Within r²SCAN+rVV10, C16H14OS (Pc, no. 7) is found to have a 2p orbital population per C atom (occupied states) of 2.9, a band center ε_2p − E_VBM of occupied C states of -4.84 eV, a 1s orbital population per H atom (occupied states) of 0.7, a band center ε_1s − E_VBM of occupied H states of -5.78 eV, a 2p orbital population per O atom (occupied states) of 4.2 and a band center ε_2p − E_VBM of occupied O states of -4.66 eV.
Within r²SCAN+rVV10, PtVTe4 (P2/m) is found to have a 5p orbital population per Te atom (occupied states) of 4.2 and a DOS-weighted average of E − EF over occupied Te 5p states of -2.96 eV.
Within DFT-r2SCAN, Y2Ni2Ge (C2/c, no. 15) is found to have a 4d orbital population per Y atom (occupied states) of 2.2, a DOS-weighted average of E − EF over occupied Y 4d states of -2.36 eV, a 3d orbital population per Ni atom (occupied states) of 8.9, a DOS-weighted average of E − EF over occupied Ni 3d states of -2.03 eV, a 4s orbital population per Ge atom (occupied states) of 1.4 and a DOS-weighted average of E − EF over occupied Ge 4s states of -9.20 eV.
Within r²SCAN+rVV10, SnCl4·8H2O (C2/c) is found to have a 5s orbital population per Sn atom (occupied states) of 0.9, a band center ε_5s − E_VBM of occupied Sn states of -7.61 eV, a 5p orbital population per Sn atom (occupied states) of 1.1, a band center ε_5p − E_VBM of occupied Sn states of -3.27 eV, a 2p orbital population per O atom (occupied states) of 5.0 and a band center ε_2p − E_VBM of occupied O states of -3.48 eV.
Within r²SCAN+rVV10, FrRbAs3 (Fmmm) is found to have a 4p orbital population per Rb atom (occupied states) of 6.0, a band center ε_4p − E_VBM of occupied Rb states of -11.93 eV, a 4s orbital population per As atom (occupied states) of 1.7, a band center ε_4s − E_VBM of occupied As states of -10.87 eV, a 4p orbital population per As atom (occupied states) of 3.7 and a band center ε_4p − E_VBM of occupied As states of -2.95 eV.
Zr3AlB4 (Pmmm, no. 47) was studied in DFT-r2SCAN, where its 4d orbital population per Zr atom (occupied states) equals 3.0, its DOS-weighted average of E − EF over occupied Zr 4d states equals -3.16 eV, its 3p orbital population per Al atom (occupied states) equals 2.1, its DOS-weighted average of E − EF over occupied Al 3p states equals -3.41 eV, its 2p orbital population per B atom (occupied states) equals 2.5 and its DOS-weighted average of E − EF over occupied B 2p states equals -4.41 eV.
Within DFT-r2SCAN, EuZn2Si2 (I4/mmm, no. 139) is found to have a 5d orbital population per Eu atom (occupied states) of 2.1, a DOS-weighted average of E − EF over occupied Eu 5d states of -4.12 eV, a 4f orbital population per Eu atom (occupied states) of 6.9, a DOS-weighted average of E − EF over occupied Eu 4f states of -0.62 eV, a 3d orbital population per Zn atom (occupied states) of 9.9 and a DOS-weighted average of E − EF over occupied Zn 3d states of -8.24 eV.
Within DFT-r2SCAN, PdAg4Sn (C2/m) is found to have a 5p orbital population per Sn atom (occupied states) of 3.1 and a DOS-weighted average of E − EF over occupied Sn 5p states of -3.57 eV.
Cu4O(SeO3)3 (P-1, no. 2) was studied in r²SCAN+U, where its 3d orbital population per Cu atom (occupied states) equals 9.2, its band center ε_3d − E_VBM of occupied Cu states equals -3.32 eV, its 4p orbital population per Se atom (occupied states) equals 2.1, its band center ε_4p − E_VBM of occupied Se states equals -5.11 eV, its 2p orbital population per O atom (occupied states) equals 5.0 and its band center ε_2p − E_VBM of occupied O states equals -3.23 eV.
Within DFT-r2SCAN, Lu3Ir2Hg (P4/mmm) is found to have a 5d orbital population per Hg atom (occupied states) of 9.8 and a DOS-weighted average of E − EF over occupied Hg 5d states of -7.99 eV.
BaRh2Ga5 (Immm, no. 71) was studied in DFT-r2SCAN, where its 5p orbital population per Ba atom (occupied states) equals 5.9, its DOS-weighted average of E − EF over occupied Ba 5p states equals -13.30 eV, its 4d orbital population per Rh atom (occupied states) equals 8.4, its DOS-weighted average of E − EF over occupied Rh 4d states equals -2.76 eV, its 4s orbital population per Ga atom (occupied states) equals 1.2 and its DOS-weighted average of E − EF over occupied Ga 4s states equals -6.34 eV.
La2Cu3GaGe4 (P-4m2, no. 115) was studied in DFT-r2SCAN, where its 4s orbital population per Ga atom (occupied states) equals 1.0, its DOS-weighted average of E − EF over occupied Ga 4s states equals -7.56 eV, its 4p orbital population per Ga atom (occupied states) equals 2.1, its DOS-weighted average of E − EF over occupied Ga 4p states equals -4.72 eV, its 4s orbital population per Ge atom (occupied states) equals 1.4 and its DOS-weighted average of E − EF over occupied Ge 4s states equals -8.94 eV.
Within DFT-r2SCAN, Hf2CrFe3 (R-3m) is found to have a 5d orbital population per Hf atom (occupied states) of 3.2, a DOS-weighted average of E − EF over occupied Hf 5d states of -2.19 eV, a 3d orbital population per Cr atom (occupied states) of 5.2, a DOS-weighted average of E − EF over occupied Cr 3d states of -1.96 eV, a 3d orbital population per Fe atom (occupied states) of 6.7 and a DOS-weighted average of E − EF over occupied Fe 3d states of -2.50 eV.
Within r²SCAN+rVV10, TlHoSiS4 (P2_1/m, no. 11) is found to have a 6s orbital population per Tl atom (occupied states) of 1.9, a band center ε_6s − E_VBM of occupied Tl states of -3.71 eV, a 6p orbital population per Tl atom (occupied states) of 0.8, a 5d orbital population per Ho atom (occupied states) of 1.7, a 3p orbital population per Si atom (occupied states) of 2.2 and a 3p orbital population per S atom (occupied states) of 4.7.
orthorhombic yttrium tungstate was studied in DFT-r2SCAN, where its 4d orbital population per Y atom (occupied states) equals 1.0, its band center ε_4d − E_VBM of occupied Y states equals -2.43 eV, its 5d orbital population per W atom (occupied states) equals 3.1, its band center ε_5d − E_VBM of occupied W states equals -3.21 eV, its 2p orbital population per O atom (occupied states) equals 4.8 and its band center ε_2p − E_VBM of occupied O states equals -1.66 eV.
Within r²SCAN+U, Cr2(SO4)3 (R-3) is found to have a 3d orbital population per Cr atom (occupied states) of 4.0, a band center ε_3d − E_VBM of occupied Cr states of -2.23 eV, a 3p orbital population per S atom (occupied states) of 1.2, a band center ε_3p − E_VBM of occupied S states of -6.78 eV, a 2p orbital population per O atom (occupied states) of 4.9 and a band center ε_2p − E_VBM of occupied O states of -3.50 eV.